- corundum (alumina), F_O–H_i complex, charge -1, spin 1/2, about C1 symmetry, nucleus: Al with 6 O at 1.79 to 2.00 Å, 3.22 Å from the atom with the most spin: DD-PBE0 on HSE06 geometries (remark: this charge is never the stable one) quadrupole coupling eQVzz/h of ²⁷Al -6.58 MHz, net spin on the atom (in its Voronoi cell) 0.009 electrons